DFT results

1. Co2IrPdSi8 [P4/mmm]: MACE-MPA-0 (machine-learned potential) (remark: without LO-TO splitting) highest Γ-point phonon frequency 348 cm⁻¹
2. BaBrI2K [P4/mmm]: PBEsol lowest zone-center optical phonon frequency (negative if imaginary) -54.91 cm⁻¹